DFT results

Task: estimate the r2SCAN+rVV10 result for SnS3 (space group P-3).
Answer: average volume per atom 23.6 A^3/atom

Task: estimate the r²SCAN result for Mg2MoO5 (space group P-1).
Answer: average volume per atom 11.3 A^3/atom

Task: estimate the r2SCAN+rVV10 result for Lu2HgSiO6 (space group P4_2/nnm, No. 134).
Answer: average volume per atom 12.3 A^3/atom

Task: estimate the r²SCAN result for RaSnWO6 (space group Cmcm, No. 63).
Answer: average volume per atom 16.2 A^3/atom

Task: estimate the r²SCAN result for V12Cu12Si11 (space group C2/c, No. 15) (spin-restricted).
Answer: average volume per atom 12.4 A^3/atom

Q: What does GGA-PBEsol give for Ni9Ge (space group P4/mmm)?
A: The average volume per atom is 10.7 A^3/atom.

Task: estimate the r2SCAN+rVV10 result for Cu3SnO4 (space group P2_1/c, No. 14).
Answer: average volume per atom 11.6 A^3/atom

Q: What does r²SCAN give for NiHf2N2 (space group I4/mmm, No. 139)?
A: The average volume per atom is 11.7 A^3/atom.